Within r2SCAN, BiMg2O2(PO4) (Cmcm, No. 63) is found to have a net spin moment of 0.0 μB per atom.
CdAl10O16 (R3m, No. 160) was studied in r2SCAN, where its E_form equals -3.1 eV per atom.
Within r2SCAN+DMFT at 600 K with a fixed double counting, paramagnetic, WFe2 (P63/mmc) (double counting: fixed, kelvin: 600) is found to have a paramagnetic DMFT band gap of 0.0 eV.
TlGa32Al15O72 (P3, No. 143) was studied in HSE06, where its calculated energy gap equals 4.9 eV.